Computed values

According to r2SCAN with HSE06 band edges, CrP2 on AlGaN2(10-10) (remark: this method failed its lab check) has a ΦBn of 1.63 eV and a ΦBp of 2.56 eV.
According to r2SCAN with HSE06 band edges, Zr3Ga2 on AlSb(001) (remark: this method failed its lab check) has a ΦBn of 0.74 eV and a ΦBp of 0.83 eV.
In experiments on TiN on Ga2O3 (β), the Schottky barrier for electrons is 0.98 eV (single crystal, (-201) face, Richardson plot). At the r2SCAN+rVV10 with HSE06 band edges level, the Ga2O3(100) (β-gallia type)/TiN(001) interface shows a ΦBn of -0.01 eV.
At the r2SCAN+rVV10 with HSE06 band edges level, Im-3m Cr(100) on I-42d AgAlTe2(110) (remark: this method failed a lab check: a barrier's change between two metals on one substrate) shows a ΦBn of 0.84 eV and a ΦBp of 1.13 eV.